Calculated properties

SrIn2O4 (space group Pnma), Sr on In's site, site 4c at 0.07 0.25 0.39, in the growth that favours it most
functional: r2SCAN with HSE06 band edges
formation energy with the Fermi level at midgap: 1.04 eV

NaBS2 (sodium metathioborate) (space group R-3c), silicon replacing boron, in the growth environment that most promotes this defect
functional: r2SCAN with HSE06 band edges
E_f(q = +1, EF = E_VBM): 0.48 eV
E_f(q = 0, EF = E_VBM): 2.33 eV
E_f(q = -1, EF = E_VBM): 4.53 eV

NbPS (space group Immm), S migration by the vacancy mechanism, path: the easiest
functional: r2SCAN on a learned potential's paths
barrier height for migration: 1.52 eV

Hf3O3N2 (space group Cm), carbon replacing oxygen, on the 2a site, fractional coordinates 0.11, 0, 0.18
functional: r2SCAN with HSE06 band edges
remark: further charges may be stable
ZPL position for electron capture by a center of charge +4: 2.36 eV
Franck–Condon shift for electron capture at charge +4: 0.75 eV
average phonon energy for electron capture in charge state +4: 64 meV
lower bound on the electron–phonon coupling strength (Huang–Rhys S) for electron capture at defect charge +4: 11.8
classical barrier height Eb for radiationless electron capture at defect charge +4: 0.85 eV
PL band maximum ħω_max for radiative capture of a CBM electron in charge state +4: 1.61 eV

CdZnSe2 (space group I-42d), cadmium vacancy defect
functional: r2SCAN+rVV10 with HSE06 band edges
remark: further charges may be stable
ZPL position for electron capture by a center of charge -1: 0.98 eV
Franck–Condon shift for electron capture at charge -1: 0.41 eV
average phonon energy for electron capture in charge state -1: 16 meV
lower bound on the electron–phonon coupling strength (Huang–Rhys S) for electron capture at defect charge -1: 26.3
classical barrier height Eb for radiationless electron capture at defect charge -1: 0.20 eV
PL band maximum ħω_max for radiative capture of a CBM electron in charge state -1: 0.57 eV

hexagonal La2O3 (space group P-3m1), Ge on La's site next to interstitial H
functional: DFT-HSE06
remark: the host may rearrange around Ge_La–H_i(0)
trap level Et − Ev (2+/0): 3.21 eV
trap depth Ec − Et (2+/0): 2.10 eV

BaAg2TiS4 (space group I222), (001) surface plane, top layer Ag, then 2 S, from the bulk band edges
functional: DFT-r2SCAN
ionization potential: 4.9 eV

Ba2GaBiP (space group P2_1/m), (100) surface plane, top layer P, then Ba
functional: r2SCAN+rVV10
surface energy: 0.4 J m-2